First-principles data

We ran ωB97M-V//ωB97X-D3(BJ) on the gas-phase dissociation MoMeF2⁻ → MoF2 + CH3⁻ (remark: not checked against measurements) and found that its dissociation energy D_0 is 3.62 eV.
We ran rev-vdW-DF2 on r²SCAN+rVV10 geometries on the reaction As-Se + H2O → As-OH + H-Se of one molecule with one As-Se bond in As2Se3 in non-crystalline form (for one 2.52 Å As–Se bond chosen for its low-energy transition state, attacked As coordinated by 3 Se, leaving Se by 2 As, As–Se–As angle 87°) (remark: the same calculation in r2SCAN+rVV10 missed its lab check on reaction energies; a learned potential made the glass; includes a lasting rearrangement of the glass) and found that its energy of reaction from the separated gas molecule and glass, negative when energetically favored is 0.31 eV.
We ran LAK on r²SCAN geometries on an O atom (bonded to 1 In, 1 Ga and 2 Zn; 3.08 Å from the defect) at an O vacancy holding one H (charge +1; as H on metal; the missing O was bonded to 2 In, 1 Ga and 1 Zn; nearest metals Ga at 1.7 Å, Zn at 2.0 Å, In at 2.6 Å, In at 2.9 Å and Ga at 3.2 Å) in InGaZnO4 (amorphous, low density, 5.53 g/cm³) (remark: such values missed their lab check; a learned potential made the glass; the sign means little, as η is near 1) and found that its ¹⁷O quadrupolar coupling constant C_Q is -1.47 MHz.
We ran DFT-r2SCAN on Mn at the Σ7 (111) twist grain boundary in fcc Cu (GB solute coverage = 0.86 atoms nm⁻²) (remark: this method missed its lab check) and found that its lowest segregation energy E_seg,min with respect to the most stable solute site in bulk Cu (negative if bound) is -0.06 eV.
We ran transition-state theory on optB88-vdW//r²SCAN+rVV10 on bis(ethylcyclopentadienyl)ruthenium adsorbed on TiN(111) surface with a full O monolayer at bulk-continuation N sites, one in three O present as O-H (at a gas pressure of 10 Pa, in a 0.93 nm² simulation cell) (remark: not checked against measurements; crowded by its periodic images) and found that its log₁₀ of the equilibrium fractional surface coverage of the undissociated molecule at 250 °C, reactions excluded is -0.8.
We ran PBEsol on HSE06 geometries on a native O interstitial (O_i) in α-Al2O3 (charge +1, spin 1/2, about C1 symmetry, nucleus: Al with 6 O at 1.75 to 1.94 Å, 1.76 Å from the atom with the most spin) and found that its ²⁷Al nuclear quadrupole coupling constant (NQCC) is -12.9 MHz and its Voronoi spin population of the atom is -0.003 electrons.
When NH3-mediated Mo–O bond hydrolysis in MoO2(OH)–OMoO2OH (MoO3 cluster model) in water (3 additional explicit water molecules, 1 M etchant, hydrolysis) is calculated with LC-ωPBE-D3(BJ)/SMD//B3LYP-D4 (remark: this method missed its lab check; the metal has fewer neighbors than in many solids, so may react far more easily than its film; the metal may hold too few waters; ωB97M-V's barriers on metals are below measured ones; forms with a further bridge, which can be much lower, were left out), the ΔG‡ at 25 °C (maximum rise in G from the reactants or any prior minimum) is 36.3 kJ/mol and the base-10 logarithm of the per-bond Eyring rate in s⁻¹ at 25 °C and an etchant concentration of 1 mol L⁻¹ is 6.4.
When the reaction ring-C6* → chain-C6* on Si-terminated IrSi(011) (axes b < a < c) (chain-C6: a chain of bare carbon atoms, ring-C6: a ring of bare carbon atoms) is calculated with RPBE//rev-vdW-DF2, the ETS − EIS, with the adsorbed reactant as initial state is 0.83 eV.
We ran DFT-r2SCAN on an O atom (bonded to 3 In and 1 Zn; 3.28 Å from the defect) at an O vacancy holding two H (charge +2; as one H on metal and a hydroxyl; the missing O was bonded to 4 In; nearest metals In at 2.1 Å, In at 2.3 Å, In at 2.6 Å, In at 2.6 Å and In at 3.3 Å) in amorphous In-Ga-Zn oxide (In:Ga:Zn = 4:2:3) (remark: such values missed their lab check; a learned potential made the glass) and found that its ¹⁷O quadrupolar coupling constant C_Q is -2.84 MHz and its EFG tensor asymmetry is 0.71.
When H2(ads) on Ir(111) (1.2 CH3C5H4/nm² preadsorbed) (surface cell area 1.61 nm²) is calculated with rev-vdW-DF2 (remark: this method missed its lab check on clean surfaces), the energy of adsorption (negative = exothermic) is -0.08 eV.
We ran DFT-r2SCAN on a W-on-Hf substitution (WHf) in monoclinic HfO2 (defect charge of +2) and found that its W–O distance (7th nearest O atom) is 2.17 Å and its W–O stretching force constant for the 7th nearest O atom is -1.4 eV/Å².
When a pair of neutral Ni and Hf atoms in vacuum (head-on approach along the lowest potential curve found, at the stated c.m. energy) is calculated with scalar-relativistic PBE0 (remark: not checked against measurements; lacks spin-orbit coupling, which matters here), the classical turning point at 1 eV is 1.696 Å, the classical turning point at 3 eV is 1.614 Å, the classical turning point at 10 eV is 1.459 Å, the classical turning point at 30 eV is 1.274 Å and the classical turning point at 100 eV is 1.049 Å.
We ran transition-state theory on r²SCAN+rVV10 on the reaction HfCp(NMe2)3 → C11H22HfN3* + H* (by C-H scission; HfCp(NMe2)3 = (cyclopentadienyl)tris(dimethylamido)hafnium) at a full inhibitor layer of ethanol (bound by EtOH → C2H5O* + ½ H2; 5.7 per nm²) on bare Ru(0001) surface (at a gas pressure of 10 Pa, in a 1.57 nm² simulation cell) (remark: not checked against measurements; a product has no bond to the surface, and might desorb; an unconfirmed saddle; the inhibitors move aside, over an unknown barrier; with estimated vibrations) and found that its log10(k_−1/s⁻¹) for the reverse step at 250 °C is 12.2.
We ran r²SCAN+rVV10 on a 4-atom Cu cluster on Mo(110) (lowest flat-lying form) and found that its minimum Cu-Cu interatomic distance in the cluster is 2.53 Å, its shortest interatomic distance to Mo in the surface is 2.45 Å, its qB(cluster) is -0.94 e, its Hirshfeld-partitioned net spin moment on the supported cluster is 0.0 Bohr magnetons and its adhesion energy from a single-point free-cluster reference at the supported geometry (positive if bound) is 10.36 eV.
We ran rev-vdW-DF2//r²SCAN+rVV10 on the reaction Al (adatom) + Si (top layer) → Al (top layer) + Si (adatom) (incorporation of an adatom) on adsorbate-free Si(001)-(2×1) strained biaxially by +1.5% in the surface plane (2.44 nm² surface cell) (remark: not checked against measurements; includes a change in the dimers' buckling and spins) and found that its incorporation energy (negative if favorable) is 0.17 eV.
When the aqueous cleavage of the Ge-H bond of Ge(GeH3)2(SiH3)-H (a cluster model of SiGe) by OH⁻ (3 further explicit waters, etchant at 1 mol/L, direct path with no adduct) is calculated with PBE0-D3(BJ)/SMD//B3LYP-D4 (remark: this method missed its lab check; the change with temperature is unreliable; ωB97M-V's barriers for Ge and SiGe are far above those from measured etch rates), the base-10 logarithm of the per-bond Eyring rate in s⁻¹ at 80 °C and an etchant concentration of 1 mol L⁻¹ is -7.2.
When Fe on Ga's site at the antiphase boundary on (110) in cubic GaSb [F-43m] (defect charge of 0) is calculated with PBEsol on r²SCAN geometries (remark: not checked against measurements), the segregation energy at the site closest to the fault plane (negative = bound) is 0.125 eV and the segregation energy at the lowest-energy site near the fault (negative = bound) is -0.049 eV.
When the reaction [C8H11O2Si]* + Ru(tmm)(CO)3 → [C8H11O2Si]Ru(tmm)(CO)2* + CO (Ru(tmm)(CO)3 = tricarbonyl(trimethylenemethane)ruthenium) at a full inhibitor layer of trimethoxy(phenyl)silane (bound by SiPh(OMe)3 + H* → SiC8H11O2* + CH4O; 2.1 per nm²), less one molecule per cell, on amorphous SiO2 film surface with an areal OH density of 4.1/nm² (1.45 nm² supercell) is calculated with r²SCAN+rVV10 (remark: not checked against measurements; an unconfirmed saddle; one patch of a glass that a learned potential made; the reference layer relaxed to a lower form; the slab has a lower form), the ETS − E(separated reactants) is 1.64 eV and the activation barrier from the adsorbed state is 2.42 eV.
When rocksalt MgO ((001) film clamped to the lattice of NbN, space group I4/mmm, pseudocubic axes a ≤ b, single domain at 0 K and fixed strain) is calculated with DFT-PBEsol (remark: not checked against measurements; r2SCAN+rVV10 misses the rise in permittivity seen in real (Be,Mg)O films), the out-of-plane dielectric constant between fields of ±1 MV/cm is 7.50, the induced OOP polarization at a bias field of 1 MV/cm is 0.58 μC/cm2 and the capacitive energy density at 1 MV/cm (E ⊥ film plane) is 0.29 J/cm³.
We ran LAK + a Boltzmann-Landauer line model on a polycrystalline C54 TiSi2 interconnect line with a 1 nm nonconducting liner (trench twice as deep as wide, 295 K, diffuse walls, grain length three times the conductor's width) (remark: not checked against measurements; some of the line model's inputs missed their lab checks) and found that its resistance per length, 12 nm wide trench is 1120 Ω/μm.
We ran DFT-r2SCAN on polar o-ZrO2 with 12.5% of the cations replaced by Ce ((111) thin film under -2% epitaxial strain, equal biaxial, one Zr28Ce4O64 SQS supercell, single-domain, Cartesian 1 along the longest lattice vector of the polar cell, 3 along +P with fluorite as the zero of polarization) (remark: not checked against measurements) and found that its elastic stiffness constant C44 is 78 GPa, its elastic stiffness constant C55 is 76 GPa and its elastic stiffness constant C66 is 112 GPa.
When an O atom (bonded to 3 In and 1 Zn; 3.02 Å from the defect) at an O vacancy holding one H (charge +1; as H on metal; the missing O was bonded to 3 In and 1 Ga; nearest metals In at 2.2 Å, In at 2.3 Å, Zn at 2.8 Å, In at 2.8 Å and Ga at 3.3 Å) in In-Ga-Zn oxide (amorphous, 4:1:1 metal atomic ratio) is calculated with LAK on r²SCAN geometries (remark: such values missed their lab check; a learned potential made the glass), the ¹⁷O quadrupolar coupling constant C_Q is 2.69 MHz.
We ran DD-PBE0 on HSE06 geometries on a vacant O site (VO) in zircon-type ZrSiO4 (charge -1, spin 1/2, about Cs symmetry, nucleus: Zr with 7 O at 2.11 to 2.29 Å, 3.56 Å from the atom with the most spin) (remark: hardly checked against measurements for such a metal; the orbital term is left out, and may be large; the isotropic part lacks core polarization) and found that its b(⁹¹Zr) (axial hf coupling, A∥ = a + 2b) is 0.58 MHz.
We ran ωB97M-V//ωB97X-D3(BJ) on gaseous HfCl(NH2)3 (name: triamidochlorohafnium) and found that its energy of the relaxed cation relative to the cation at the neutral geometry is -0.87 eV.